With hybrid DFT (HSE06), we obtain for an oxygen divacancy in baddeleyite-type HfO2 an E_bind for v_O⁺² + v_O⁺² → (v_O–v_O)⁺⁴ (positive = bound) of -0.88 eV, an E_bind for v_O⁺¹ + v_O⁺² → (v_O–v_O)⁺³ (positive = bound) of -0.40 eV, an E_bind for v_O⁺¹ + v_O⁺¹ → (v_O–v_O)⁺² (positive = bound) of -0.23 eV, an E_bind for v_O⁰ + v_O⁺¹ → (v_O–v_O)⁺¹ (positive = bound) of 0.17 eV, an E_bind for v_O⁰ + v_O⁰ → (v_O–v_O)⁰ (positive = bound) of 0.07 eV and an E_bind for v_O⁻¹ + v_O⁰ → (v_O–v_O)⁻¹ (positive = bound) of 0.48 eV.

With hybrid DFT (HSE06), we obtain for interstitial Br diffusion in rutile SnO2 (singly negative) (remark: In r2SCAN a form with the displaced host atom further from the guest, or the host further rearranged, lies up to 0.5 eV below the lowest compact form) a ΔE_m ([0 0 1] direction) of 0.15 eV.

With r2SCAN on a learned potential's paths, we obtain for Cs vacancy (v_Cs) diffusion in CsBF4 [#62] (ion charge: 1, path: the easiest) an E_m of 0.50 eV.

With r2SCAN+rVV10 with HSE06 band edges, we obtain for interstitial Se in MgCd3Se4 [P-43m] (in the growth that favours it most) a formation energy for E_F in the middle of the band gap of 1.61 eV.

Calculations on ordered Sn0.875Ge0.125O2 (1 1 0) [#71] (top layer 4 O, then 4 Sn, from the bulk band edges) with hybrid DFT (HSE06) yield an electron affinity χ of 6.45 eV.

With r2SCAN with HSE06 band edges, we obtain for S on O's site in alpha-TeO2 [P41212] (in the growth that favours it most) (remark: further charges may be stable) a defect formation energy ΔH_D,q (q = +4, E_F = E_V) of -3.27 eV, a defect formation energy ΔH_D,q (q = +2, E_F = E_V) of -0.43 eV, a defect formation energy ΔH_D,q (q = 0, E_F = E_V) of 2.20 eV and a defect formation energy ΔH_D,q (q = -2, E_F = E_V) of 9.18 eV.

With hybrid DFT (HSE06), we obtain for Sr-site Fe in BiSr4I5 [#12] (Wyckoff position 4i (0.5, 0, 0.76)) a trap level E_t − E_v (0/-1) of 1.40 eV and a trap depth E_c − E_t (0/-1) of 0.59 eV.

Calculations on Bi-site Nd in orthorhombic Bi2Se3 (direct coordinates 0.01 0.25 0.17, Wyckoff symbol 4c) with hybrid DFT (HSE06) (remark: 4f levels left out) yield a trap level E_t − E_v (+2/0) of 0.54 eV and a trap depth E_c − E_t (+2/0) of 0.99 eV.